DD-RSH-CAM predicts that B on Sn's site in Zn2SnO4 in P4122 (remark: this method missed its lab check on levels) has a zero-phonon energy for electron capture at a centre of charge 0 of 2.18 eV, a structural relaxation energy after a defect of charge 0 captures an electron of 1.38 eV, an average phonon energy ⟨ħω⟩ for electron trapping at a defect of charge 0 of 49 meV, a lower bound to the Huang-Rhys S factor for electron capture at a centre in charge state 0 of 28.3, a classical barrier for electron capture by multiphonon emission at a center of charge 0 of 0.12 eV and a PL peak position for radiative electron capture by the 0 charge state of 0.80 eV.

HSE06 predicts that platinum on the aluminum site in ordered AlSb0.75As0.25 in #215 (ordered alloy) has a ZPL energy for hole capture by the -1 charge state of 0.74 eV, a lattice reorganization energy λ (h⁺ capture, initial q = -1) of 0.15 eV, an average phonon energy ⟨ħω⟩ for hole trapping at a defect of charge -1 of 24 meV, a lower bound on the Huang–Rhys factor S for hole capture in charge state -1 of 6.2, a classical hole capture barrier (q = -1) of 0.59 eV and a PL peak position for radiative hole capture by the -1 charge state of 0.59 eV.

r²SCAN with HSE06 band edges predicts that barium on the aluminum site in luzonite-type Ga0.75Al0.25As (ordered alloy) (remark: this method missed its lab check on levels) has a zero-phonon energy for electron capture at a centre of charge 0 of 0.91 eV, a structural relaxation energy after a defect of charge 0 captures an electron of 0.33 eV, an average phonon energy ⟨ħω⟩ for electron trapping at a defect of charge 0 of 14 meV, a lower bound to the Huang-Rhys S factor for electron capture at a centre in charge state 0 of 24.5, a classical barrier for electron capture by multiphonon emission at a center of charge 0 of 0.25 eV and a PL band width W(300 K) for electron capture by the 0 state of 0.31 eV.

HSE06 predicts that gold on the zirconium site in zircon-type ZrSiO4 has a zero-phonon energy for electron capture at a centre of charge -1 of 3.83 eV, a structural relaxation energy after a defect of charge -1 captures an electron of 1.24 eV, an average phonon energy ⟨ħω⟩ for electron trapping at a defect of charge -1 of 87 meV, a lower bound to the Huang-Rhys S factor for electron capture at a centre in charge state -1 of 14.3, a classical barrier for electron capture by multiphonon emission at a center of charge -1 of 1.34 eV and a PL peak position for radiative electron capture by the -1 charge state of 2.58 eV.

DD-RSH-CAM predicts that iridium on the indium site in ordered In0.25Al0.75As in #215 (ordered alloy) has a zero-phonon energy for electron capture at a centre of charge 0 of 1.13 eV, a structural relaxation energy after a defect of charge 0 captures an electron of 0.24 eV, an average phonon energy ⟨ħω⟩ for electron trapping at a defect of charge 0 of 27 meV, a lower bound to the Huang-Rhys S factor for electron capture at a centre in charge state 0 of 9.2, a classical barrier for electron capture by multiphonon emission at a center of charge 0 of 0.81 eV and a PL peak position for radiative electron capture by the 0 charge state of 0.89 eV.

r²SCAN+rVV10 with HSE06 band edges gives niobium on the bismuth site in BiSbTe3 in #10 (ordered alloy) (remark: an unsure finite-size correction; a charge may not be stable; this method missed its lab check on levels) a ZPL energy for hole capture by the 0 charge state of 0.33 eV, a lattice reorganization energy λ (h⁺ capture, initial q = 0) of 0.10 eV and a spectral width of the emission at room temperature (h⁺ capture, initial q = 0) of 0.17 eV.

HSE06 gives a platinum interstitial defect in c-boron nitride (remark: a lower state may be missing; the guest may have taken a host atom's site; not converged with the cell's size; this method missed its lab check on levels) a zero-phonon energy for electron capture at a centre of charge +1 of 3.14 eV, a structural relaxation energy after a defect of charge +1 captures an electron of 0.58 eV, an average phonon energy ⟨ħω⟩ for electron trapping at a defect of charge +1 of 128 meV, a classical barrier for electron capture by multiphonon emission at a center of charge +1 of 2.83 eV, a PL peak position for radiative electron capture by the +1 charge state of 2.56 eV and a PL band width W(300 K) for electron capture by the +1 state of 0.65 eV.

HSE06 gives Pb on Al's site in InAl3P4 in P-43m (an ordered alloy) (remark: this method missed its lab check on levels) a ZPL energy for hole capture by the 0 charge state of 1.70 eV, a lattice reorganization energy λ (h⁺ capture, initial q = 0) of 0.26 eV, an average phonon energy ⟨ħω⟩ for hole trapping at a defect of charge 0 of 39 meV, a lower bound on the Huang–Rhys factor S for hole capture in charge state 0 of 6.7, a classical hole capture barrier (q = 0) of 1.96 eV and a PL peak position for radiative hole capture by the 0 charge state of 1.44 eV.

DD-RSH-CAM gives tungsten on the cadmium site in CdTe (cadmium telluride) a zero-phonon energy for electron capture at a centre of charge +2 of 1.17 eV, a structural relaxation energy after a defect of charge +2 captures an electron of 0.33 eV, an average phonon energy ⟨ħω⟩ for electron trapping at a defect of charge +2 of 15 meV, a lower bound to the Huang-Rhys S factor for electron capture at a centre in charge state +2 of 21.9, a classical barrier for electron capture by multiphonon emission at a center of charge +2 of 0.52 eV and a PL peak position for radiative electron capture by the +2 charge state of 0.84 eV.

r²SCAN with HSE06 band edges gives rhenium on the aluminum site in ordered AlSb0.125As0.875 in #216 (site 16e of an ordered alloy, neighbours 3×As and 1×Sb, ⟨d⟩ = 2.49 Å) a zero-phonon energy for electron capture at a centre of charge +1 of 0.90 eV, a structural relaxation energy after a defect of charge +1 captures an electron of 0.10 eV and a PL band width W(300 K) for electron capture by the +1 state of 0.17 eV.

r²SCAN+rVV10 with HSE06 band edges gives a silicon interstitial defect in ordered AlSb0.5As0.5 in #115 (ordered alloy) (remark: a lower state may be missing) a ZPL energy for hole capture by the 0 charge state of 0.90 eV and a lattice reorganization energy λ (h⁺ capture, initial q = 0) of 0.80 eV.

DD-RSH-CAM predicts that cerium on the barium site in tetragonal barium titanate in #99 (remark: the perfect host is probably unstable at 0 K; not checked against measurements) has a zero-phonon energy for electron capture at a centre of charge +2 of 2.26 eV, a structural relaxation energy after a defect of charge +2 captures an electron of 1.55 eV, an average phonon energy ⟨ħω⟩ for electron trapping at a defect of charge +2 of 66 meV, a lower bound to the Huang-Rhys S factor for electron capture at a centre in charge state +2 of 23.5 and a classical barrier for electron capture by multiphonon emission at a center of charge +2 of 0.08 eV.

r²SCAN+rVV10 with HSE06 band edges gives a ruthenium interstitial defect in ordered Mg0.75Cd0.25Te in #215 (ordered alloy) (remark: a lower state may be missing) a ZPL energy for hole capture by the 0 charge state of 1.56 eV, a lattice reorganization energy λ (h⁺ capture, initial q = 0) of 0.51 eV and a spectral width of the emission at room temperature (h⁺ capture, initial q = 0) of 0.39 eV.

r²SCAN with HSE06 band edges predicts that a cobalt interstitial defect in ordered Hf0.5Zr0.5O2 in #2 (ordered alloy) (remark: a lower state may be missing) has a ZPL energy for hole capture by the +1 charge state of 3.02 eV, a lattice reorganization energy λ (h⁺ capture, initial q = +1) of 1.12 eV, an average phonon energy ⟨ħω⟩ for hole trapping at a defect of charge +1 of 61 meV, a lower bound on the Huang–Rhys factor S for hole capture in charge state +1 of 18.4, a classical hole capture barrier (q = +1) of 0.80 eV and a spectral width of the emission at room temperature (h⁺ capture, initial q = +1) of 0.68 eV.

DD-RSH-CAM predicts that Pd on Al's site in YAl3N4 in Cm (an ordered alloy, on the 2a site with 4 N neighbours at a mean 1.95 Å) has a zero-phonon energy for electron capture at a centre of charge 0 of 2.33 eV, a structural relaxation energy after a defect of charge 0 captures an electron of 0.68 eV, an average phonon energy ⟨ħω⟩ for electron trapping at a defect of charge 0 of 75 meV, a lower bound to the Huang-Rhys S factor for electron capture at a centre in charge state 0 of 9.2, a classical barrier for electron capture by multiphonon emission at a center of charge 0 of 0.99 eV and a PL peak position for radiative electron capture by the 0 charge state of 1.65 eV.

HSE06 gives bismuth on the germanium site in cristobalite-like germanium diselenide in #122 (remark: a charge may not be stable; this method missed its lab check on levels) a zero-phonon energy for electron capture at a centre of charge 0 of 1.54 eV, a structural relaxation energy after a defect of charge 0 captures an electron of 0.51 eV, an average phonon energy ⟨ħω⟩ for electron trapping at a defect of charge 0 of 17 meV, a lower bound to the Huang-Rhys S factor for electron capture at a centre in charge state 0 of 29.6, a classical barrier for electron capture by multiphonon emission at a center of charge 0 of 0.52 eV and a PL peak position for radiative electron capture by the 0 charge state of 1.03 eV.